With transition-state theory on r2SCAN+rVV10, we obtain for the reaction Zr-O-H* + InMe3 → Zr-O-InMe2* + CH4 (next cycle's ligand exchange; following O-H* + ZrCl4 → O-ZrCl3* + HCl and then O-ZrCl3* + H2O → O-ZrCl2(OH)* + HCl and then O-ZrCl2(OH)* + H2O → O-ZrCl(OH)2* + HCl and then O-ZrCl(OH)2* + H2O → O-Zr(OH)3* + HCl; the grafted Zr is bonded to one O and one OH of the surface) on α-cristobalite SiO2(101) surface with 4.9 single silanol groups/nm² (in-plane supercell area of 1.63 nm²) (remark: this method missed its lab check on barriers) a log10 of the rate constant of crossing the barrier in s⁻¹ (from the adsorbed state, 400 °C) of 7.9.